DFT results

formula  case  theory  remark  surface-normal component of the infrared intensity per cell [km/mol]
amorphous SiO2 with 4.1 OH per nm²  band of the bend of OH bonded to Hf and Si (one mode per cell) at the reacting site before the step O-H* + O-HfBr3* → (O)2HfBr2* + HBr (earlier: HfBr4 binds at O-H and loses Br as HBr), 1.5 nm² cell  r2SCAN+rVV10  not checked against measurements; one small patch, and a learned potential made the glass  94